r²SCAN gives ThB4C2 (space group No. 139) a net spin moment of 0.00 μ_B/atom. r²SCAN predicts that LiAgCoF6 (space group P42nm) has a net spin moment of 0.00 μ_B/atom.